Task: estimate the r²SCAN+rVV10 result for Ba2GeN (space group P2_1/c, No. 14).
Answer: B_0 24 GPa

Q: What does DFT-r2SCAN give for Sc2C (space group R-3m, No. 166)?
A: The B_0 is 85 GPa.

Q: What does DFT-PBEsol give for Rh4CaGe6 (space group I-42m, No. 121)?
A: The B_0 is 141 GPa.